DFT results

Q: What does PBEsol+DMFT give for cubic Co2LiGe (Fm-3m)?
A: The largest lasting magnetic moment of any d shell in the paramagnetic regime is 0.146 μ_B, the largest equal-time local magnetic moment of any d shell is 1.365 μ_B and the QP mass enhancement is 1.467.

Q: What does PBEsol give for TaVGe (I4/mmm)?
A: The atomic volume is 15 Å3/atom.

Task: estimate the PBEsol result for Sn2Te (P63/mmc) (on the lattice of Pt2Te).
Answer: (ρλ)_c 5.919 10⁻¹⁶ Ω m²

Task: estimate the r2SCAN result for trigonal GeHf2Te3 (P-3m1).
Answer: softest optical mode frequency at q = 0 (negative if unstable) -37.37 1/cm

Task: estimate the TM result for monoclinic AlMnAgTe3 (Cm) (remark: not the ground state).
Answer: net magnetic moment μ 0.8 μB/atom

Q: What does M11 give for tetragonal Pb2F2ClBr (P4mm)?
A: The calculated bandgap is 9.0 eV.

Task: estimate the SG4 result for tetragonal HgAg2GeTe4 (I-4).
Answer: formation energy per atom 0.0 eV atom⁻¹

Task: estimate the r2SCAN result for orthorhombic Nb2Ta2AsP3 (Pmm2).
Answer: unit-cell edge length a 3.351 Å, cell length b 3.368 Å, c lattice constant 11.51 Å, mass per unit volume 9.144 g cm⁻³ and average nearest-neighbor distance 2.543 Å

Task: estimate the r2SCAN+rVV10 result for Pb2TeBrCl (C2/m).
Answer: atomic volume 33 Å3/atom

Q: What does PBEsol+DMFT give for W2AlRh (Pmm2)?
A: The calculated bandgap is 0.0 eV.

Q: What does WC give for CsRbAu2Br2F4 (Cm) (remark: doubtful: it relaxed to a cell whose proportions differ from the given one's by over 8%)?
A: The me* is 7.22 mₑ.

Task: estimate the DSH result for Ag2ZnSiS3Se (Cm) (on the lattice of Ag2CdSiS3Se).
Answer: calculated bandgap 2.0 eV